Computed values

W₂MoS₅Se, sheet, -0.5% uniaxial strain along a shortest lattice vector | GFN1-xTB (tight binding) | strain energy per atom: 0.241 meV/atom | uniaxial membrane stress (negative in compression): -0.515 N/m
gray tin (elemental tin) | DFT (PBEsol) | ρ: 5.654 g/cm³ | average nearest-neighbour interatomic distance: 2.829 Å | lattice parameter along the a axis: 6.534 Å | Sn-site bond length averaged over the 4 nearest neighbours: 2.829 Å; vs measured: density 5.8 g/cm³ (gray tin, diamond type), a = 6.49 Å (α (grey, cubic))
Y₃Sc₂In₃N₈ (space group Cm, monoclinic), +3% biaxial strain in the (010) plane, other dimensions held | DFT (PBEsol) | strain energy per atom: 28.53 meV/atom | average in-plane stress (tensile positive): 11.28 GPa
Ru₃HgC (space group Pm3̄m, cubic) | LAK | density of states within about 0.2 eV of the Fermi energy: 0.643 states/eV per atom | spin polarisation in the vicinity of the Fermi level: -1.92 % | largest local magnetic moment (spin contribution): 0.977 μ_B
NiAl₃ (nickel trialuminide) (space group R3̄m, rhombohedral) | r2SCAN meta-GGA | mean Fermi velocity ⟨vF⟩: 7.355 10⁵ m/s
spinel Mg₂VO₄, spins ferromagnetic | HSE06 hybrid DFT | net magnetization: 0.1 μB/atom
MgCdSnGeO6 (space group R3), +2% uniaxial strain along [1-100] | DFT (PBEsol) | effective mass of electrons: 0.22 m_e
TiSTe, sheet, +2% biaxial strain in its plane | PBE+SOC | strain energy per atom: 5.867 meV/atom | average in-plane stress σ2D (+ tensile, − compressive): 1.342 N/m
Ruddlesden-Popper Ba₃Zr₂S₇ (space group I4/mmm, tetragonal) | SevenNet-l3i5 (machine-learned potential) | enthalpy of formation: -1.9 eV per atom
PbSnAs₂ (space group R3m, rhombohedral) | PET-OMAD-S+D3(BJ) (machine-learned potential) | atomic volume: 31 Å^3/atom
LiBrF (space group I4/mmm, tetragonal) | DFT (PBEsol) | ρ: 3.441 g/cm³ | average nearest-neighbour interatomic distance: 1.995 Å | lattice parameter along the a axis: 3.351 Å | unit cell dimension c: 18.20 Å | Li-site bond length averaged over the 5 nearest neighbours: 2.263 Å
Cr3Si (space group Fm-3m) | DFT (PBEsol) | lowest q = 0 optical phonon frequency ν_opt (minus sign if imaginary): 187.1 cm-1
Mn₂AsPO₆, sheet | HSE03 (remark: not the ground state) | net magnetization: 1.0 μB/atom
CaGeO₃ (calcium metagermanate) (space group Pnma, orthorhombic), on the lattice of CaHfO3 | DFT-LDA | average nearest-neighbour interatomic distance: 2.055 Å | Ge-site bond length averaged over the 6 nearest neighbours: 2.013 Å
K₂WCl₆ (dipotassium hexachlorotungstate) (space group Fm3̄m, cubic) | r2SCAN meta-GGA | Hill-averaged Poisson ratio: 0.295 | longitudinal sound velocity vl (polycrystalline): 2.928 km s⁻¹ | speed of sound (shear waves, polycrystal): 1.577 km s⁻¹ | θD from the mean sound velocity: 176.7 K
LiCo3O6 (space group C2/m), +2% biaxial strain in the (001) plane | r2SCAN meta-GGA | largest local magnetic moment (spin contribution): 0.581 μ_B